Simulation summary

At the DFT-r2SCAN level, an O vacancy near the interface of HfO2/SiO2 on Si(110) (0.8 Å into the amorphous SiO2 from interface 1, the upper (110) face of Si against SiO2, at a site bonded to 2 Si) (remark: one site in one model; one charge is only metastable; the same calculation in HSE06 missed its lab check) shows a transition level above valence band of Si (+2/+1) of -0.21 eV and a transition level above valence band of Si (+1/0) of -0.06 eV.